DFT results

CaPbHgO2Cl2 (space group Cm) by AM05 (remark: doubtful) => hole mass (harmonic mean over directions) 1.691 m_e